First-principles data

formula  system  method  remark  result
reaction Ti(N(CH3)2)Cl2* → TiCl2* + N(CH3)2* on Si-terminated C54-TiSi2(111)  -  r2SCAN+rVV10//rev-vdW-DF2  this method puts whole depositions too far uphill  reaction energy with each species adsorbed separately 0.11 eV
amorphous HfO2 with 6.7×10¹⁴ OH/cm²  reaction OH* + BuSH → SBu* + H2O (BuSH = butanethiol), 1.19 nm² of surface per supercell  r2SCAN+rVV10  not checked against measurements; one patch of a glass that a learned potential made  adsorbed-product state energy with respect to the isolated reactants -0.65 eV; reaction energy between isolated reactants and isolated products 0.87 eV; gaseous product desorption energy 1.52 eV
SiH4 + Cl → SiH3 + HCl reaction with all species adsorbed on Si/Ti-terminated Ti5Si3(0001)  -  rev-vdW-DF2  not checked against measurements; the program warned about an electronic state  reaction energy with each species adsorbed separately 2.66 eV
splitting of CHNH* into co-products CH* and NH* on the (111) face of copper  -  RPBE//rev-vdW-DF2  not checked against measurements  reaction energy with each species adsorbed separately 0.89 eV
reaction cyclo[C(CHCH2)CCHCHCH]* → cyclo[C(CH)CCHCHCH]* + CH2* on Si-terminated IrSi(011) (axes b < a < c)  -  rev-vdW-DF2  not checked against measurements  reaction energy with each species adsorbed separately 0.47 eV
reaction Ti(N(CH3)2)3(NH2)(Cp)* → Ti(HN(CH3)2)(N(CH3)2)2Cp(NH)* on N/Ti-terminated TiN(100)  -  rev-vdW-DF2  this method puts whole depositions too far uphill  reaction energy with each species adsorbed separately -0.89 eV
bare Ru(0001) slab  reaction Hf(NMe2)4 → C8H23HfN4* + H* (by C-H scission; Hf(NMe2)4 = tetrakis(dimethylamido)hafnium) at a full inhibitor layer of acetic acid (bound by AcOH → C2H3O2* + ½ H2; 7.6 per nm²), 1.57 nm² of surface per supercell  r2SCAN+rVV10  not checked against measurements; a product has no bond to the surface, and might desorb; the inhibitors move aside, over an unknown barrier  adsorbed-product state energy with respect to the isolated reactants 0.97 eV
C2H5(a) → C2H4(a) + H(a) on the Si-terminated (111) face of CoSi2  -  optB88-vdW//rev-vdW-DF2  not checked against measurements  reaction energy with each species adsorbed separately 0.68 eV
MoOCl(a) → MoCl(a) + O(a) on the Si-terminated (110) face of Mo3Si  -  r2SCAN+rVV10//rev-vdW-DF2  this method puts whole depositions too far uphill  reaction energy with each species adsorbed separately 0.41 eV
clean GaN(0001) with N adatoms, strained by +1.5% in its plane  reaction 2 N (adatoms) → N2(g) (desorption of a group V dimer) at two adatoms in neighbouring hollows (bare N and bare N), not counting the cost of moving one adatom there from the 2×2 pattern, 1.08 nm² cell  HSE06-D3(BJ)//r2SCAN+rVV10  not checked against measurements  overall reaction energy, products separated 0.12 eV
reaction SiI4* → SiI3* + I* on Si-terminated ZrSi2(021) (axes c < a < b)  -  rev-vdW-DF2  not checked against measurements  reaction energy with each species adsorbed separately -1.14 eV
adsorbed NH2 + adsorbed O → adsorbed NH + adsorbed OH on Al-terminated RuAl(100)  -  rev-vdW-DF2  not checked against measurements  reaction energy with each species adsorbed separately 0.59 eV
surface reaction RhO2_ads → RhO_ads + O_ads on single-crystal Rh(111)  -  rev-vdW-DF2  this method puts whole depositions too far uphill  reaction energy with each species adsorbed separately 0.13 eV
splitting of the adsorbed acetylacetonate complex MoO(acac) into surface-bound Mo(acac) and O species on Mo(111)  acac: acetylacetonate  r2SCAN+rVV10//rev-vdW-DF2  this method puts whole depositions too far uphill  reaction energy with each species adsorbed separately 0.31 eV
dimer-reconstructed Si(100)-(2×1) surface with each dimer atom capped by one F  etch step (*Si)2(*SiF)GeF + F2(g) → (*Si)(*SiF)GeF2 + *SiF (F2 breaking the Ge-Si back bond; Ge in place of the reacting Si atom), periodic surface cell, 1.18 nm² in area  r2SCAN+rVV10  not checked against measurements  energy change from the separated reactants to the product -6.43 eV
the reaction MoH(NH2)Cp2* → Mo(NH2)Cp2* + H* on Mo/N-terminated β-Mo2N(001)  -  rev-vdW-DF2  this method puts whole depositions too far uphill  reaction energy with each species adsorbed separately 0.05 eV